Calculated properties

compound & symmetry & system & theory & remark & log10 of the vacancies per host atom needed to trap half of the N (100 °C) & log10 of the vacancies per host atom needed to trap half of the N (400 °C) & log10 of the vacancies per host atom needed to trap half of the N (800 °C) \\
\hline
niobium carbide & #225 & bound N–vacancy pair, with the vacancy on the C site, & RPBE on rescaled r2SCAN geometries & not checked against measurements & -60.3 & -32.9 & -20.3 \\